DFT results

At the HSE06 level, α-MoB (remark: not checked against measurements) shows a ballistic-limit conductance per cross-sectional area, current crossing the (001) plane of 0.576 ×10¹⁵ S/m², a ballistic-limit conductance per cross-sectional area, current crossing the (100) plane of 0.771 ×10¹⁵ S/m², a ballistic-limit conductance per cross-sectional area, current crossing the (110) plane of 0.755 ×10¹⁵ S/m², a ballistic-limit conductance per cross-sectional area, current crossing the (101) plane of 0.768 ×10¹⁵ S/m², a ballistic-limit conductance per cross-sectional area, current crossing the (111) plane of 0.752 ×10¹⁵ S/m² and a direction-averaged specific Sharvin conductance of 0.712 ×10¹⁵ S/m².